DFT results

With PBEsol, we obtain for the asymmetric 33.6° grain boundary (-2 -13 5)/(-3 -3 2) (Σ33) in L12 Zr3Al (remark: not checked against measurements; a lower structure may exist; may depend on the cell's size) an interfacial energy of the grain boundary of 1.02 J/m2.
With RPBE, we obtain for the (448̄1) twin interface in TaN (WC type) (remark: not checked against measurements; a lower structure may exist) a specific grain boundary energy of 2.281 J/m2.
Calculations on the asymmetric 69° grain boundary (-3 -7 5)/(3 -1 11) in L10 TiAl with PBEsol (remark: not checked against measurements; sensitive to the k-points) yield an interfacial energy of the grain boundary of 1.23 J/m2.